DFT results

1. monoclinic zirconium dioxide in P2$_{1}$/c, hydrogen in an interstitial position (H$_{i}$), charge state +1: HSE06 spring constant along the line from hydrogen to the 4th closest oxygen atom -0.6 eV/Å²